Calculations on the gas-phase oxidative addition RhCl(PF3) + CH4 → RhH(CH3)Cl(PF3) with transition-state theory with Eckart tunneling on r²SCAN-D4//ωB97X-D3(BJ) (remark: the same calculation in ωB97M-V missed its lab check on rates; needs a change of spin, so may be far slower; may be far slower at low pressure) yield a log10 of the high-pressure-limit rate constant (cm³ molecule⁻¹ s⁻¹) for the singlet pathway at 100 °C of -10.4, a log10 of the high-pressure-limit rate constant (cm³ molecule⁻¹ s⁻¹) for the singlet pathway at 200 °C of -10.9, a log10 of the high-pressure-limit rate constant (cm³ molecule⁻¹ s⁻¹) for the singlet pathway at 300 °C of -11.2 and a log10 of the high-pressure-limit rate constant (cm³ molecule⁻¹ s⁻¹) for the singlet pathway at 400 °C of -11.3.
Calculations on a top Ni atom (originally bonded to 5 Cl) carrying 2 Br (the surface has 2 Cl fewer) on NiCl2(10-14) (1.44 nm² cell) with r²SCAN+rVV10 yield a QTAIM charge of the Ni atom of 1.04 e, a sum of the Bader charges of the ligands of -0.96 e, an outward relaxation of the Ni atom of 0.04 Å, a shortest Ni–surface bond length of 2.32 Å and a number of remaining Ni–surface bonds of 3.